β-Ga2O3 (C2/m), In on Ga's site next to S on O's site, charge +1, spin 1/2, on the O site with 3 Ga at a mean 1.91 Å and the Ga site with 6 O at a mean 2.00 Å, about C1 symmetry | DD-PBE0 on HSE06 geometries (remark: this charge is never the stable one) | spin population summed over all Ga atoms: 0.00 electrons | spin population summed over all In atoms: 0.04 electrons | spin population summed over all O atoms: 0.49 electrons | spin population summed over all S atoms: 0.48 electrons